DFT results

## a Si dangling bond (backed by two Si and one O) near the interface of SiO2 on Si(001), 1.2 Å into the Si from interface 1, total charge +1, reaction: Si-H + H in a bond of the channel → bare Si + H2
r2SCAN + harmonic transition-state theory results
remark: one path at one site in one model; the reactants have a lower arrangement; only H's modes are counted; no tunnelling; the same calculation in HSE06 missed its lab check
H/D KIE for the forward step at 125 °C: 2.2
H/D KIE for the forward step at 400 °C: 1.7

## ordinary Ge-Ge bond near the interface between GeO2 and Ge(001) (model 2), 0.0 Å into the Ge from interface 1, total charge 0, reaction: Ge-Ge + H2 → Ge-H + H-Ge
r2SCAN + harmonic transition-state theory results
remark: one path at one site in one model; only H's modes are counted; no tunnelling; not checked against measurements
H/D KIE for the forward step at 125 °C: 2.8
H/D KIE for the forward step at 400 °C: 2.3
ratio of reverse rate constants for H and D, kr(H)/kr(D), at 125 °C: 2.2
ratio of reverse rate constants for H and D, kr(H)/kr(D), at 400 °C: 1.7

## C_2O≡Si• center near the SiO2/3C-SiC(001) interface, 0.8 Å into the 3C-SiC from interface 1, total charge +1, reaction: Si-H + H in a bond of the channel → bare Si + H2
r2SCAN + harmonic transition-state theory results
remark: one path at one site in one model; the bonds that change differ from those named; more than one step, with one saddle converged; only H's modes are counted; no tunnelling; the same calculation in HSE06 missed its lab check
H/D KIE for the forward step at 125 °C: 3.2
H/D KIE for the forward step at 400 °C: 2.2
ratio of reverse rate constants for H and D, kr(H)/kr(D), at 125 °C: 1.6
ratio of reverse rate constants for H and D, kr(H)/kr(D), at 400 °C: 1.8

## onefold-coordinated O atom bonded to a single Si near the interface of amorphous SiO2 on monolayer MoS2, 1.6 Å into the amorphous SiO2 from interface 1, total charge 0, reaction: O-H + H′2 → O-H′ + HH′
r2SCAN+rVV10 + harmonic transition-state theory results
remark: one path at one site in one model; only H's modes are counted; no tunnelling; the same calculation in HSE06 missed its lab check
H/D KIE for the forward step at 125 °C: 3.0
H/D KIE for the forward step at 400 °C: 2.7
ratio of reverse rate constants for H and D, kr(H)/kr(D), at 125 °C: 3.0
ratio of reverse rate constants for H and D, kr(H)/kr(D), at 400 °C: 2.7

## dangling bond on a Si atom back-bonded to two Si atoms and one O atom near the HfO2/SiO2/Si(001) interface (model 2), 0.5 Å into the Si from interface 1, the upper (001) face of Si against SiO2, total charge -1, reaction: Si-H + H in a bond of the channel → bare Si + H2
r2SCAN + harmonic transition-state theory results
remark: one path at one site in one model; the bonds that change differ from those named; an end point may not be fully relaxed; the reactants have a lower arrangement; only H's modes are counted; no tunnelling; the same calculation in HSE06 missed its lab check
H/D KIE for the forward step at 125 °C: 3.5
H/D KIE for the forward step at 400 °C: 2.2